## Cu2In (C2/c), +2.4% biaxial strain in the (010) plane, other dimensions held
hybrid DFT (HSE06) results
theoretical band gap: 0.00 eV

## Cd4Pb2Se5Te (P3m1, no. 156), at 0.5 GPa
DFT (PBEsol) results
theoretical band gap: 0.25 eV

## magnesium oxide (MgO), -0.8% uniaxial strain along [110]
QSGW results
theoretical band gap: 9.02 eV
measured: unstrained MgO (Fm-3m): band gap = 7.8 eV (direct)

## Ag6Zn intermetallic (C2/m, no. 12)
HISS results
theoretical band gap: 0.00 eV